DFT results

We ran r2SCAN on Ta2NbCo8Al [C2/m] (remark: doubtful: it includes the strain energy of another functional's geometry) and found that its energy of mixing from Ta3Co8Al and Nb3Co8Al in the C2/m structure is 0.543 meV/atom.